- rock salt niobium carbide (Fm-3m, cubic): TPSS DOS within ~0.2 eV of E_F 0.362 states/eV per atom, mean Fermi velocity ⟨v_F⟩ 8.163 10⁵ m/s
- rhodium dioxide (RhO2) (R-3m, rhombohedral), in the CoO2 lattice: rev-vdW-DF2 DOS within ~0.2 eV of E_F 1.038 states/eV per atom, mean Fermi velocity ⟨v_F⟩ 1.360 10⁵ m/s, spin polarization near the Fermi level -17.72 %, maximum atom-resolved spin moment 0.432 μB
- tin ditelluride (SnTe2) (P63mc, hexagonal): LDA DOS within ~0.2 eV of E_F 0.508 states/eV per atom
- Ag3RbCl6 (Cmmm, orthorhombic): HSE06 DOS within ~0.2 eV of E_F 0.156 states/eV per atom
- NbV3Mo2Si2 (Pmm2), +0.5% uniaxial strain along [010]: HISS DOS within ~0.2 eV of E_F 0.294 states/eV per atom, strain energy E_s 0.471 meV atom⁻¹, uniaxial stress σ (positive in tension) 2.121 GPa
- TiGaH6 (R-3m): r²SCAN DOS within ~0.2 eV of E_F 0.153 states/eV per atom, Voigt–Reuss–Hill shear modulus 59.36 GPa, aggregate Young's modulus Y (VRH) 149.8 GPa, ν_H 0.262, aggregate compressional wave velocity V_P 6.818 km/s, transverse acoustic velocity v_T in polycrystalline form 3.871 km/s
- Co3Mo2 (P3m1, trigonal), P = 12 GPa: PBEsol (remark: doubtful) DOS within ~0.2 eV of E_F 1.022 states/eV per atom, spin polarization near the Fermi level -14.66 %, maximum atom-resolved spin moment 1.545 μB
- Ga2TiZr5C2 (Amm2, orthorhombic): HSE06 DOS within ~0.2 eV of E_F 0.497 states/eV per atom